Calculated properties

Q: What does PBE0 give for SnPtS₄ [#164] (+1.5% (0001) biaxial strain)?
A: The calculated band gap is 1.76 eV.

Q: What does HSE06@PBE give for In₂GaN₃ [#9]?
A: The calculated band gap is 0.99 eV.

Task: estimate the LDA result for Sr₄As₂O [#139].
Answer: calculated band gap 1.10 eV

Task: estimate the B3PW91 result for In₂GaP₃ [#156].
Answer: calculated band gap 1.45 eV